Crystal & Space group & System & Theory & Remark & Formation energy [eV] \\
\hline
gallium phosphide & R$\bar{3}$m & neutral F interstitial defect (F$_{\mathrm{i}}$), 28-atom cell, P-rich & GGA-PBE & doubtful: it includes the strain energy of another functional's geometry & -1.44 \\